Computed values

[r2SCAN+rVV10] M-phase (P21/c) HfO2 (111) film with 5 layers of metal ions and vacuum on both sides, double-sided HCl adsorption, 1 per side per 49 Å² cell (remark: not checked against measurements): surface energy per unit area (mean of both faces, relative to the crystal and free HCl at 0 K) = 1.03 J m⁻², E − E_ref (ref.: bulk monoclinic P21/c with isolated HCl at 0 K) = 313.3 meV per cation, binding energy per adsorbed HCl relative to the pristine film (negative for favorable binding) = -2.114 eV